At the PBEsol+DMFT level, tetragonal Mn$_2$CoFe$_3$ (P4/mmm) (pressurized to 5 GPa) shows a highest long-lived on-site d-electron moment in the paramagnetic (PM) phase of 0.720 Bohr magnetons, a largest unscreened (instantaneous) d-shell local moment of 2.123 Bohr magnetons and a quasiparticle mass enhancement 1/Z of 1.842.

At the LDA+U level, hexagonal Al$_2$CuAgO$_4$ (P$\bar{6}$m2) shows a static dielectric constant κ of 9.6.